DFT (r2SCAN) run on La2PdCuGe2 in P-6m2 finished: volume = 22.7 Å³ per atom